AgZn2MnSe4 (I-42m); r²SCAN (remark: metallic, and in good metals electrons carry most of the heat); B/G: 3.80; vl: 3.86 km/s; transverse sound velocity: 1.70 km/s; average speed of sound: 1.92 km/s; Debye temperature: 199 K; κ_min: 0.49 W/(m·K)